Simulation summary

| crystal | space group | case | theory | thermopower at 600 K for hole doping of 10²¹ cm⁻³ in the DOS scattering model [uV/K] |
|---|---|---|---|---|
| monoclinic ZnGaAlGeN4 | Pc | - | Boltzmann transport with scattering in proportion to the density of states (r2SCAN's bands fitted to HSE06's, with spin-orbit coupling) | 113 |
| Cu2ZnSnO4 | C2/m | temperature: 600, bands: hse06, doping: 21 | Boltzmann transport with scattering in proportion to the density of states (r2SCAN's bands fitted to HSE06's, with spin-orbit coupling) | 231 |
| orthorhombic Cu2CdSiS4 | Pmc21 | - | Boltzmann transport with scattering in proportion to the density of states (r2SCAN's bands fitted to HSE06's, with spin-orbit coupling) | 49 |
| cubic Cs2HgCdBr6 | Fm-3m | temperature: 600, bands: hse06, doping: 21 | Boltzmann transport with scattering in proportion to the density of states (r2SCAN's bands fitted to HSE06's, with spin-orbit coupling) | 77 |
| rhombohedral Cu4Ge3O8 | R-3m | temperature: 600, doping: 21 | scattering in proportion to the density of states in r2SCAN with spin-orbit coupling | 163 |
| titanite-type CaGe2O5 | C2/c | - | Boltzmann transport with scattering in proportion to the density of states (r2SCAN's bands fitted to HSE06's, with spin-orbit coupling) | 163 |